1. LiEu4C3N6I3 [P6_3/mmc, No. 194], (11-22) surface plane, terminated by half a layer of Eu, with half a layer of I, half a layer of N, half a layer of LiC, half a layer of N, half a layer of I, half a layer of Eu and N beneath: r2SCAN surface energy 0.5 J/m²
2. CuCd2P2O8 [P-1, No. 2], (1 0 0) surface plane, terminated by half a layer of Cu, with O beneath: r2SCAN surface energy 0.7 J/m²
3. Zn2MgN2 [P-3m1, No. 164], (0001) surface plane, Zn-terminated, with N beneath: r2SCAN surface energy 0.7 J/m²
4. Rh4FeGe2 [R-3m, No. 166], (01-12) surface plane, terminated by half a layer of Fe, with 2 Rh beneath: r2SCAN surface energy 1.9 J/m²
5. Sr3NF3 [Pm-3m, No. 221], (1 1 0) surface plane, terminated by half a layer of Sr2F2, with SrNF beneath: r2SCAN (remark: The ionisation energy lies outside the usual range, so it may be wrong) surface energy 0.6 J/m²
6. Ag2Sc [I4/mmm, No. 139], (1 1 0) surface plane, Ag2Sc-terminated, with Ag2Sc beneath: r2SCAN surface energy 1.2 J/m²
7. NiBa3Sb2O9 [P6_3/mmc, No. 194], (10-10) surface plane, terminated by half a layer of Ba2Ni2, with O beneath: r2SCAN+U surface energy 0.9 J/m²
8. Ca8SrBa4 [R-3m, No. 166], (11-20) surface plane, Ca8SrBa4-terminated, with Ca8SrBa4 beneath: r2SCAN surface energy 0.4 J/m²
9. MoTe2 [P-6m2], (0001) surface, ending in Te over Mo, Te, Te, Mo, Te and Te: r2SCAN+rVV10 surface energy 0.1 J/m²
10. Cu2Y3 [Cmmm, No. 65], (1 1 0) surface plane, Y-terminated, with Cu beneath: r2SCAN surface energy 1.3 J/m²
11. Ni2Pt [C2/m], (100) surface, ending in NiPt over 2 Ni: r2SCAN surface energy 2.2 J/m²
12. CaBa3Sb2O9 [C2/c, No. 15], (0 0 1) surface plane, terminated by half a layer of Ca, with O beneath: r2SCAN surface energy 1.1 J/m²
13. Ga2Au3Ag2 [C2/m, No. 12], (1 0 1) surface plane, Ga-terminated, with AgAu beneath: r2SCAN surface energy 0.9 J/m²
14. Pt3Nb2 [Immm, No. 71], (0 1 1) surface plane, terminated by half a layer of Pt, with Pt and Nb beneath: r2SCAN surface energy 2.7 J/m²
15. Sc4YO [Cmcm, No. 63], (1 0 0) surface plane, Sc4YO-terminated, with Sc4YO beneath: r2SCAN surface energy 1.1 J/m²
16. InRu2O6 [P-3m1], (10-10) surface, ending in half a plane of O over half a plane of O, half a plane of InRu2, half a plane of O, half a plane of O and 2 O: r2SCAN surface energy 1.3 J/m²
17. 2H-tungsten(IV) sulfide, (0001) surface plane, S-terminated, with W beneath: r2SCAN+rVV10 surface energy 0.2 J/m²
18. Sr2ZnAsN [P21/m], (001) surface, ending in Sr over As: r2SCAN surface energy 0.7 J/m²
19. Cu2Ba4O7 [P2_1/c, No. 14], (1 0 0) surface plane, Ba2O2-terminated, with Cu2O3 beneath: r2SCAN surface energy 0.5 J/m²
20. CuBiCaSe3 [P2_1/m, No. 11], (1 0 -1) surface plane, Ca-terminated, with Se beneath: r2SCAN+rVV10 surface energy 0.5 J/m²
21. VAlInF6 [P312, No. 149], (11-20) surface plane, F-terminated, with F and F beneath: r2SCAN+U surface energy 0.5 J/m²
22. pyrite-type MnTe2 [Pa-3], (100) surface, ending in Te over Mn: r2SCAN+rVV10 surface energy 0.4 J/m²
23. YbZn2As2 [P-3m1], (11-21) surface, ending in Zn over As: r2SCAN surface energy 1.0 J/m²
24. clinosafflorite (cobalt diarsenide), (1 0 0) surface plane, As-terminated, with Co beneath: r2SCAN surface energy 1.1 J/m²
25. CsCl-type rhodium aluminide, (1 0 0) surface plane, terminated by half a layer of Rh, with Al beneath: r2SCAN surface energy 2.7 J/m²
26. Y2CaTe2Se2 [P2/m, No. 10], (0 0 1) surface plane, terminated by half a layer of Ca, with Te beneath: r2SCAN+rVV10 surface energy 0.6 J/m²
27. cobalt monogermanide (CoGe) [Pnma, No. 62], (0 1 1) surface plane, Ge-terminated, with Co beneath: r2SCAN surface energy 1.7 J/m²
28. CuHf4Si4 [C2/m, No. 12], (1 1 2) surface plane, Si-terminated, with HfSi beneath: r2SCAN surface energy 1.9 J/m²
29. Ti4GeSi3 [P21/m], (100) surface, ending in Ti2Si2 over GeSi: r2SCAN surface energy 1.9 J/m²
30. ScFe2F9 [P-3m1, No. 164], (01-11) surface plane, terminated by half a layer of F, with Fe2ScF6 beneath: r2SCAN+U surface energy 0.7 J/m²
31. BaCaO2 [Pnma], (102) surface, ending in Ba over O, Ba and O: r2SCAN surface energy 0.8 J/m²
32. tristrontium aluminate (Sr3Al2O6) [I4/mmm, No. 139], (1 0 5) surface plane, O-terminated, with O beneath: r2SCAN surface energy 1.3 J/m²